Simulation summary

When MnFe6Co4Al (Pmma) is calculated with DFT-r2SCAN, the magnetic moment is 0.00 μB per atom.
When Hf8Si8PSe3S4 (P4mm) is calculated with DFT-r2SCAN, the magnetic moment is 0.00 μB per atom.
When HgW18S35 (P3m1) is calculated with vdW-DF3-opt2 (remark: the magnetic order is undecided), the magnetic moment is 0.04 μB per atom.
We ran r²SCAN+U on NiMnAl2O6 (P-1) (remark: the magnetic order is undecided) and found that its magnetic moment is 0.00 μB per atom.
When Na3Al2V3O12 (Ia-3d) is calculated with DFT-PBEsol, the magnetic moment is 0.00 μB per atom.
We ran r²SCAN+rVV10 on Y4Mg4ON2Se5BrF (P-1) and found that its magnetic moment is 0.00 μB per atom.
When Zn14InGa3O20 (P2_1/m) is calculated with DFT-r2SCAN, the magnetic moment is 0.00 μB per atom.
We ran DFT-r2SCAN on KBe4P3 (R-3m) and found that its magnetic moment is 0.00 μB per atom.
When CuTi2O5 (Cmcm) is calculated with r²SCAN+U (remark: the magnetic order is undecided), the magnetic moment is 0.12 μB per atom.
We ran r²SCAN+rVV10 on Li3AuO (Pm-3m) and found that its magnetic moment is 0.00 μB per atom.
When LiBaTeF (P4/nmm) is calculated with r²SCAN+rVV10, the magnetic moment is 0.00 μB per atom.
We ran DFT-r2SCAN on Ti2CoAl2Si (Cmcm) and found that its magnetic moment is 0.42 μB per atom.
We ran DFT-HSE06 on Cu4TiS4 (P-43m) and found that its magnetic moment is 0.00 μB per atom.
When Pb5Zr4TiO15 (Cm) is calculated with DFT-HSE06, the magnetic moment is 0.00 μB per atom.
When ZrTiN2 (Fd-3m) is calculated with DFT-r2SCAN, the magnetic moment is 0.00 μB per atom.
We ran DFT-HSE06 on Li2FeCrO4 (C2/m) (remark: the magnetic order is undecided) and found that its magnetic moment is 0.25 μB per atom.
When Ni23OsO24 (P-3m1) is calculated with r²SCAN+U, the magnetic moment is 0.04 μB per atom.
When MnTi6SnO16 (Cmm2) is calculated with r²SCAN+U, the magnetic moment is 0.00 μB per atom.
When Bi4Ti12N9 (C2/m) is calculated with DFT-r2SCAN, the magnetic moment is 0.00 μB per atom.
When TiMoSe (P4/nmm) is calculated with rev-vdW-DF2, the magnetic moment is 0.00 μB per atom.
We ran r²SCAN+rVV10 on BeCO3 (P63/m) and found that its magnetic moment is 0.00 μB per atom.
We ran DFT-r2SCAN on CaFe6Al6 (Immm) and found that its magnetic moment is 0.91 μB per atom.
We ran DFT-r2SCAN on Ba2Ta7O9S (I4mm) and found that its magnetic moment is 0.00 μB per atom.
We ran r²SCAN+U on Sr2TbMoO6 (C2/m) (remark: 4f moments left out) and found that its magnetic moment is 0.00 μB per atom.